Computed values

When RbCd2BO3BrCl (R3, no. 146) is calculated with optB86b-vdW, the energy of mixing from RbCd2BO3Br2 and RbCd2BO3Cl2 in the R32 structure is -0.671 meV/atom.